DFT results

Compound, System, Method, Mean length of the bonds involved in the stretch [Å]
α-cristobalite SiO₂(101) surface with 4.9 single silanol groups per nm², "band of the Si-O stretch of OH bonded to Si (mixed with the bend of OH bonded to Si; motion of the slab's own bonds; 5 modes per cell) at the reacting site before the step O-SiMe3* + AlMe3 → O-AlMe2* + SiMe4 (earlier: SiMe3(NMe2) binds at O-H and loses NMe2 as HNMe2), lateral cell size 1.6 nm²", PBEsol, 1.640